| Formula | Symmetry | Case | Theory | Electron band mass [m₀] |
|---|---|---|---|---|
| Sr2HfZrO6 | P21/c | +2.4% biaxial strain in the (001) plane | LDA | 0.59 |